Formula, Space group, System, Functional, Remark, Result, lab value
the gas-phase dissociative electron attachment e⁻ + Co(SiCl3)(CO)4 → Co(CO)4 + SiCl3⁻, -, -, ωB97M-V//ωB97X-D3(BJ), not checked against measurements; the double hybrid and the other functionals disagree, 0 K thermochemical threshold energy -0.47 eV, -
InGaZnO4 in a low-density amorphous state at 4.75 g/cm³, -, "Ga atom (bonded to 4 O at 1.80 to 1.94 Å), undefected host, quenched structure no. 3", LAK on r2SCAN geometries, such values missed their lab check; a learned potential made the glass, nuclear quadrupole coupling constant C_Q of ⁷¹Ga 26.5 MHz, -
monoclinic hafnia, P21/c, "tantalum interstitial (Ta(i)), total spin moment of 1 μB in the 0 charge state and 0 μB in the -1 charge state", HSE06 hybrid DFT, the host also self-traps holes; such energies were too low in their lab check, classical (Franck-Condon) emission energy for radiative hole capture at charge -1 4.39 eV; Franck-Condon photoionization energy for hole release from charge 0 5.64 eV, -
(101) surface of α-cristobalite SiO2 with a single-silanol density of 4.9 nm⁻², -, "O atom (in Cl3HMoO; bonded to H and Mo; accepting an H bond from O, donating an H bond to O) of the adsorbed product of the step O-MoCl4* + H2O → O-MoCl3(OH)* + HCl (earlier: MoCl5 binds at O-H and loses Cl as HCl), adsorption density 0.61 nm⁻²", PBEsol ΔSCF on r2SCAN+rVV10 geometries, "its lab check passed, but had no case like this; the product may have lower forms", "O 1s core-level binding energy (CLBE, from the surface's pre-adsorption vacuum level, aligned to one measured peak) 537.78 eV; oxygen 1s core-electron binding energy shift (ΔCEBE) from the same level in the substrate -0.17 eV", -
the gas-phase dissociative ionization e⁻ + HfCp(OH) → HfCp⁺ + OH + 2 e⁻, -, -, PBE0-D3(BJ)//ωB97X-D3(BJ), not checked against measurements; a ground state's spin is unsure, 0 K thermochemical threshold energy 11.52 eV, -
amorphous 3:1:2 indium-gallium-zinc oxide, -, "O atom (bonded to 1 In, 1 Ga and 1 Zn; 3.02 Å from the defect) at interstitial H (charge -1; as H on metal; nearest metals Zn at 1.6 Å, Zn at 1.7 Å, Ga at 3.1 Å, In at 3.3 Å and In at 3.3 Å)", HSE06 on r2SCAN geometries, such values missed their lab check; a learned potential made the glass; usually not the lowest form at this charge, ¹⁷O NMR quadrupolar coupling parameter C_Q -3.24 MHz, -
gas-phase reaction SiBr4 → SiBr3 + Br, -, -, r2SCAN+rVV10//PBE0-D3(BJ), -, 298 K enthalpy of reaction 355.4 kJ mol⁻¹, -
originally bare AlN(10-10) in which 1.1 N per nm² were replaced by 3 Cl apiece, -, "reaction N(surface) + 3 HCl(g) → 3 Cl(surface) + NH3(g), 0.93 nm² supercell", r2SCAN+rVV10, not checked against measurements, "cumulative average reaction energy up to this coverage, starting from zero -5.47 eV", -
titanium disilicide (TiSi2), Fddd, "(001) slab, axes: 4.8 × 8.3 × 8.5 Å", optB88-vdW//rev-vdW-DF2, not checked against measurements, work function φ 4.0 eV, TiSi2 (Fddd): work function = 3.95 eV
amorphous 4:2:3 indium-gallium-zinc oxide, -, "Zn atom (bonded to 4 O and 1 H; to 4 O without the defect; 2.17 Å from the defect) at an O vacancy holding two H (charge 0; as two H on metals; the missing O was bonded to 3 In; nearest metals In at 1.9 Å, In at 2.2 Å, In at 2.3 Å, Zn at 2.9 Å and Zn at 3.2 Å)", HSE06 on r2SCAN geometries, such values missed their lab check; a learned potential made the glass, zinc-67 quadrupolar coupling C_Q 24.4 MHz, -
Cl-terminated Ge(001)-(2×1) except at the reaction site, -, "reaction Cl* + H* → HCl(g) (recombinative desorption) at the two atoms of one dimer (Ge-Cl and Ge-H), 2.56 nm² supercell", HSE06-D3(BJ)//r2SCAN+rVV10, r2SCAN+rVV10 missed its lab check on barriers, "energy barrier 1.61 eV; energy barrier of the reverse surface reaction, from adsorbed products 0.19 eV; energetic span δE, max(Ej − Ei) with state j after state i, desorption included 1.92 eV", -
zinc-blende GaAs, F-43m, "vacancy of Ga next to interstitial H, charge -2, atom: As with 1 H at 1.51 Å and 3 Ga at 2.45 Å, 1.5 Å from the defect", r2SCAN meta-GGA, -, net Bader charge on As in the ground state -0.27 e; Bader charge difference Δq of As (defective minus pristine crystal) 0.40 e, -
"Al at the Cu/TaN coincidence phase boundary, (111) plane of Cu against the Ta-terminated (0001) plane of WC-type TaN", -, "most stable interstitial site, solute density one per 0.66 nm², cells matched 4:3 at the surfaces, in-plane twist 30°, TaN strains -0.6% and -0.6%", r2SCAN meta-GGA, "not checked against measurements; an idealized interface, with no sites tried inside the TaN", energy change on moving the solute from a substitutional site in bulk Cu to the segregation site 0.69 eV, -
bare Ru(0001), -, "Cl atom (in Cl3Si; bonded to Si, and to Ru of the surface; one of 2 alike) of reacted SiCl4 (split into Cl3Si (on Ru) and Cl (on Ru)), coverage 0.99 per nm²", PBEsol ΔSCF on r2SCAN+rVV10 geometries, "its lab check passed, but had no case like this; other products may be lower", Fermi-referenced Cl 2p3/2 XPS binding energy calibrated to a single measured peak 199.15 eV, -
formation of Mo(NH2)* and HI* from Mo(NH2)(HI)* on the Mo/N-terminated (001) facet of β-phase Mo2N, -, -, RPBE//rev-vdW-DF2, -, "ETS − EIS, with the adsorbed reactant as initial state 0.47 eV", -
decomposition of surface-bound CHCHC(C)O to surface-bound CCHC(C)O and hydrogen adatom on Mo(321), -, -, RPBE//rev-vdW-DF2, not checked against measurements, ΔEr (each adsorbed species calculated separately) -0.37 eV, -
surface reaction Ti(CH3)I3(a) → TiI3(a) + CH3(a) over Al-terminated TiAl(110) (γ phase), -, -, r2SCAN+rVV10//rev-vdW-DF2, the same calculation in rev-vdW-DF2 missed its lab check; the energy of spin polarization is rev-vdW-DF2's; the slab's lower magnetic state isn't used, "ETS − EIS, with the adsorbed reactant as initial state 0.57 eV", -
Na + Hg system (two neutral atoms in free space), -, "lowest state found, φ defined by V(r) = (Z_1Z_2e²/4πε_0r)φ(r)", scalar-relativistic r2SCAN, not checked against measurements, φ(r = 1.2 Å) 0.00471; φ(r = 1.3 Å) 0.00340; φ(r = 1.4 Å) 0.00247; φ(r = 1.5 Å) 0.00181; φ(r = 1.6 Å) 0.00134; φ(r = 1.8 Å) 0.000736, -
4H-silicon carbide, -, "carbon-site selenium (SeC), at the h site of C, total magnetic moment 0 μ_B for q = +2 and 1 μ_B for q = +1", HISS, this method missed its lab check, charge-state transition level (+2/+1) referenced to the VBM 2.91 eV; charge-state transition level (+2/+1) under the CBM 0.77 eV, -
diamond cubic silicon, -, "nitrogen on a lattice site (NSi), global-minimum configuration found for each charge state", r2SCAN meta-GGA, -, "P_min (q = -1, EF at VBM), lowest principal value of the elastic dipole tensor Pij (P > 0 for expansion) -19.8 eV; intermediate principal value of the elastic dipole tensor (positive = expansive) for charge state -1, Fermi level at the VBM -19.8 eV; highest principal component of the elastic dipole tensor, P_max (charge state -1, Fermi level at the valence band maximum, positive for expansion of the host) 0.9 eV", -
amorphous AlF3, -, "reaction Al* + F* + HNMe2(g) → Al(NMe2)* + HF(g) at a top Al atom (originally bonded to 5 F), 1.39 nm² cell", rev-vdW-DF2//r2SCAN+rVV10, not checked against measurements; one site of one small amorphous model, ligand-uptake reaction energy 0.92 eV, -
"P42/nmc tetragonal Hf0.5Zr0.5O2, Ho on 6.25% of cation sites, compensating O vacancies on 1.56% of O sites", -, "stress-free, Hf15Zr15Ho2O63 SQS supercell, one configuration", r2SCAN+rVV10, -, volumetric mass density 8.367 g/cm³; effective polar vibrational mode frequency 201 1/cm, -
YIrSi, Pnma, "r2SCAN-relaxed structure, b < a < c", LAK + Boltzmann transport with a constant mean free path, not checked against measurements, "transverse Lorentz-force magnetoresistance Δρ/ρ (mean over three axes, B × MFP = 100 T nm) 0.45 %; transverse Lorentz-force magnetoresistance Δρ/ρ (mean over three axes, B × MFP = 1000 T nm) 25 %; three-axis-averaged longitudinal orbital magnetoresistance at Bλ = 100 T·nm 0.22 %; three-axis-averaged longitudinal orbital magnetoresistance at Bλ = 1000 T·nm 9.6 %", -
He + Sc system (two neutral atoms in free space), -, "lowest-lying state found, classical elastic scattering, repulsive part of the interaction, vs. relative kinetic energy", scalar-relativistic LDA, not checked against measurements, momentum-transport cross section for collisions at 100 eV 1.26 Å²; momentum-transport cross section for collisions at 300 eV 0.576 Å²; momentum-transport cross section for collisions at 1000 eV 0.210 Å²; momentum-transport cross section for collisions at 3000 eV 0.0646 Å², -